LAK on r2SCAN geometries predicts that an O atom (bonded to 1 In, 1 Ga and 2 Zn at 1.86 to 2.24 Å) in amorphous In-Ga-Zn-O (In:Ga:Zn = 2:1:3) (no defects, quench #2) (remark: such values missed their lab check; a learned potential made the glass) has a nuclear quadrupole coupling constant C_Q of ¹⁷O of -2.31 MHz.
rev-vdW-DF2 predicts that dissociation of adsorbed AlBrCl into AlCl* and Br* on Al-terminated Al3Ti(110) (remark: this method puts whole depositions too far uphill) has an energy change of the surface reaction, each species adsorbed on its own of 0.31 eV.
PBEsol on HSE06 geometries gives Mg on Si's site next to N on O's site in α-quartz SiO2 (space group P3221) (charge +2, spin 1/2, about C1 symmetry) a total magnesium spin population of 0.01 electrons, a total nitrogen spin population of 0.72 electrons, a total oxygen spin population of 0.24 electrons and a total silicon spin population of 0.04 electrons.
PBEsol on HSE06 geometries predicts that a pair made of N at the O position and Al at the Hf position in monoclinic hafnium dioxide (defect charge +3, S = 1/2, O position (3 × Hf, d_avg = 2.08 Å), ~C1 point symmetry) has a total aluminum spin population of 0.01 electrons, a total hafnium spin population of 0.05 electrons, a total nitrogen spin population of 0.51 electrons and a total oxygen spin population of 0.43 electrons.
r2SCAN+rVV10//rev-vdW-DF2 gives C2H5(a) → CH3CH(a) + H(a) on the Ru(10-11) facet (remark: the same calculation in rev-vdW-DF2 missed its lab check) an activation barrier relative to the adsorbed reactant of 0.27 eV.
DFT (r2SCAN) predicts that RuSi (space group Pm-3m) has an a of 2.916 Å. Experiment gives it a = 2.909 Å (CsCl type).
hybrid DFT (HSE06) predicts that an interstitial Fe atom in cubic carbon (space group Fd-3m, #227) (charge state -1, 1 unpaired electron) (remark: rough, as its spin state depends on the k-points) has a nearest-neighbor Fe–C distance of 1.68 Å, a bond-stretching force constant k between Fe and its nearest C neighbor of 36.5 eV/Å², a distance from Fe to each of its 2nd to 3rd closest C neighbors of 1.80 Å, a radial force constant kr between Fe and each of the 2nd to 3rd closest neighbouring C atoms of 21.3 eV/Å², a Fe–C distance (4th to 6th nearest C atoms) of 1.81 Å and a radial spring constant between iron and the 4th to 6th closest carbon atoms of 23.1 eV/Å².
RPBE//rev-vdW-DF2 predicts that the elementary step AlClF* → AlF* + Cl* on the Al-terminated (110) surface of γ-TiAl (remark: this method puts whole depositions too far uphill) has an energy change of the surface reaction, each species adsorbed on its own of 0.39 eV.